Simulation summary

compound; symmetry; system; functional; remark; result
fluorite-type PtAl2; Fm-3m; Ti substituting for Pt, 1 in 8; LDA; doubtful: it includes the strain energy of another functional's geometry; substitution energy 4.72 eV
thortveitite (scandium pyrosilicate); -; Cu_Si defect, 25% Cu; LDA; doubtful: the moment doesn't fit the electron count, so bands are partly filled on this k-mesh; "net spin moment of the cell 2.858 μB; largest spin moment on one atom 0.991 μB"
monoclinic BaCuCrS3; P21/m, #11; -; SevenNet-0 (machine-learned potential); -; energy of formation -1.06 eV/atom
tetragonal VWPd4; P4/mmm, #123; -; PBEsol; -; lowest optical phonon at the zone centre (negative if imaginary) 69.69 cm⁻¹
tetragonal YSc2Zn; P4mm, #99; V_Sc[0] defect (4-fold site), 32-atom cell, from the pure elements; r2SCAN+SOC; doubtful: it includes the strain energy of another functional's geometry; defect formation energy 1.97 eV
1T-TaS2; P-3m1; Ni substituting for Ta, 1 in 9; r2SCAN+D3(BJ); -; "lattice constant a 3.386 Å; lattice constant c 5.890 Å; mean distance from the doped site to its 6 nearest neighbours 2.433 Å; change in volume per atom 0.785 %"
tetragonal Hf2Ge; I4/mcm, #140; (100) slab, 9.8 Å film; r2SCAN; -; work function 3.00 eV
MgV2O4; I41/amd; Pb substituting for V, 1 in 8; r2SCAN+rVV10; -; "density of states within about 0.4 eV of the Fermi level 0.325 states/eV per atom; spin polarisation near the Fermi level 12.52 %; net spin moment of the cell 1.089 μB; largest spin moment on one atom 1.576 μB"